First-principles data

Within rev-vdW-DF2, an atomically thin sheet of monoclinic NbW3S8 (niobium tungsten sulfide) (Pm) (1 monolayer) is found to have an electron work function of 5.8 eV.
orthorhombic AsCu3S2Se2 (Fmm2) was studied in DFT-LDA, where its electronic density of states near the Fermi level (within about 0.4 eV) equals 0.334 states/eV per atom.
Within r2SCAN+D3(BJ)-ATM, an atomically thin sheet of rhombohedral I2OTh (R3m) (1 monolayer) is found to have an energy of cleavage of 0.2 J/m2.
The (001) face of monoclinic FeCo2 intermetallic (C2/m) (11.9 Å thin film) was studied in EAM (force field), where its E_surf equals 2.3 J/m2.
Ga on the Au site (Ga_Au) in tetragonal TiRhPtAu intermetallic (I-4m2) (1 in every 8 substituted) was studied in GGA-PBEsol, where its electronic density of states near the Fermi level (within about 0.4 eV) equals 0.548 states/eV per atom.
Within r²SCAN, the neutral P vacancy (V_P) in cubic BaZn3P3 (barium zinc phosphide) (Pm-3n) (calculated in a cell of 28 atoms) is found to have an electronic density of states near the Fermi level (within about 0.4 eV) of 0.210 states/eV per atom.
tetragonal GeSY (P4/nmm) was studied in r2SCAN+D3(BJ), where its ΔHf equals -1.6 eV per atom.
Within r2SCAN+SOC, Hf on the La site (Hf_La) (4-fold site) in rhombohedral La3Rh2 intermetallic (R-3) (1 in every 18 substituted) (remark: doubtful: it includes the strain energy of another functional's geometry) is found to have a substitution energy E_sub of 0.6 eV.
Within r²SCAN, the (10-11) face of hexagonal VCu2 intermetallic (P6/mmm) (10.0 Å thin film) is found to have an E_surf of 2.1 J/m2.
Ir on the Pt site (Ir_Pt) in L12 MnPt3 (Pm-3m) (16.7% Ir-doped) was studied in r²SCAN, where its electronic density of states near the Fermi level (within about 0.4 eV) equals 0.726 states/eV per atom, its electron spin polarization in an energy window around EF equals 28.19 %, its total spin magnetic moment of the cell equals 8.492 Bohr magnetons and its highest spin magnetic moment among all atomic sites equals 3.925 Bohr magnetons.
Within rMS-RPBEl, Cd on the Mg site (Cd_Mg) (next to 12 Mg) in cubic Mg7Au intermetallic (Fm-3m) (1 in every 56 substituted) (remark: doubtful) is found to have an electronic density of states near the Fermi level (within about 0.4 eV) of 0.479 states/eV per atom.
O substituting for N in La2ZnN2 (I4/mmm) (1 in 10) was studied in GGA-PBEsol (remark: doubtful: the cells may differ in a second way, such as a distortion that only some of them made, so their differences needn't come from the stated change), where its electronic density of states near the Fermi level (within about 0.4 eV) equals 0.306 states/eV per atom.
Within PET-OMAD-S (machine-learned potential), In on the Sn site (In_Sn) (site 2 of 4) in monoclinic Ge3Si2Sn2 (Cm) (1 in every 12 substituted) is found to have a substitution energy E_sub of 0.4 eV.
The (001) surface of FeAl5 (Pmma) (20.8 Å film) was studied in OFR2, where its electron work function equals 4.3 eV.
Within GGA-PBEsol, cubic SrCaRuH6 (strontium calcium ruthenium hydride) (F-43m) is found to have a bulk modulus B0 of 56 GPa.
Within r2SCAN+rVV10, the neutral Al vacancy (V_Al) in orthorhombic Al2SnO5 (aluminum tin oxide) (Cmcm) (calculated in a cell of 48 atoms) (remark: doubtful) is found to have a total spin magnetic moment of the cell of 3 Bohr magnetons and a highest spin magnetic moment among all atomic sites of 0.733 Bohr magnetons.
monoclinic F6SbTl (C2/m) was studied in HSE (remark: doubtful), where its conduction-band effective mass equals 0.92 m_e.
A sheet of HPbOI (C2/m) (2 layers) was studied in BEEF-vdW, where its electron affinity (EA) equals 3.7 eV.
Within MS-PBEl, S on the O site (S_O) (site 3 of 4) in orthorhombic V2TiMoO8 (vanadium titanium molybdenum oxide) (Cmm2) (1 in every 16 substituted) (remark: doubtful: it includes the strain energy of another functional's geometry) is found to have a substitution energy E_sub of 4.1 eV.
Hf substituting for Zr in K2ZrTaO6 (Fm-3m) (1 in 4) was studied in r²SCAN, where its a-axis lattice constant equals 8.166 Å, its mean dopant–neighbour distance over the 6 closest atoms equals 2.088 Å and its per-atom volume change ΔV/V0 equals -0.300 %.
Within HSE, As on the Ge site (As_Ge) (next to 1 Ge, 3 Hf and 5 Mo) in monoclinic Hf2Mo3Ge4 (hafnium molybdenum germanide) (P2_1/c) (1 in every 16 substituted) (remark: doubtful: it includes the strain energy of another functional's geometry) is found to have a substitution energy E_sub of 0.1 eV.
tetragonal ScFe4P2 (scandium iron phosphide) (P4_2/mnm) was studied in HSE, where its magnetic moment equals 1.5 μ_B/atom.
tetragonal Ca2BiAs (calcium bismuth arsenide) (P4/mmm) was studied in PET-OMat-S (machine-learned potential), where its ΔHf equals -0.8 eV per atom.
The (11-20) surface of CdS (R3m) (4.1 Å film) was studied in HSEsol, where its electron affinity (EA) equals 3.5 eV. As measured, CdS (P63mc) has an electron affinity of 4.5 eV.